Simulation summary

YCsS4 in #125 | DFT-HSE06 | calculated VBM–CBM gap 2.0 eV
Hf4Lu2O11 in #8 | DD-r2SCANH with spin-orbit coupling | calculated VBM–CBM gap 6.1 eV
Ba2ThSe6 in I41/amd | DFT-HSE06 | calculated VBM–CBM gap 1.0 eV
PtMgPr2O6 in #14 | DFT-r2SCAN (remark: 4f levels left out) | calculated VBM–CBM gap 2.6 eV
CaSO4 in #141 | evGW0 | calculated VBM–CBM gap 10.2 eV
Cu3BI6 in #5, without spin polarization | HSE06+D3 | calculated VBM–CBM gap 2.5 eV
NiCeAs in #194 | DFT-r2SCAN | calculated VBM–CBM gap 0.0 eV
AgCoF5 in C2/c | r2SCAN+rVV10 | calculated VBM–CBM gap 0.6 eV
WSc2O5 in #15 | r2SCAN+U | calculated VBM–CBM gap 1.5 eV
Y2NaI6 in #149 | DFT-HSE06 | calculated VBM–CBM gap 0.6 eV
calcite-type FeBO3 | DFT-HSE06 | calculated VBM–CBM gap 3.7 eV
LuNaO2 in #166 | DFT-HSE06 | calculated VBM–CBM gap 5.7 eV